Simulation summary

bare W(110), reaction Mo(PhEt)2 → C16H19Mo* + H* (by C-H scission; Mo(PhEt)2 = bis(ethylbenzene)molybdenum) at a full inhibitor layer of pyridine (bound by pyridine → C5H4N* + ½ H2; 4.7 per nm²), 1.48 nm² cell; r2SCAN+rVV10 (remark: the inhibitors move aside, over an unknown barrier); reacting C-H distance at the transition state 1.56 Å; reacting H-W distance at the transition state 1.83 Å; reacting C-W distance at the transition state 2.43 Å
clean Ru(0001) surface, reaction Hf(NEtMe)4 → C12H31HfN4* + H* (by C-H scission; Hf(NEtMe)4 = tetrakis(ethylmethylamido)hafnium) at a full inhibitor layer of pyridine (bound by pyridine → pyridine*; 2.5 per nm²), surface cell area 1.57 nm²; r2SCAN+rVV10 (remark: the inhibitors move aside, over an unknown barrier); reacting C-H distance at the transition state 1.61 Å; reacting H-Ru distance at the transition state 1.74 Å; reacting C-Ru distance at the transition state 3.16 Å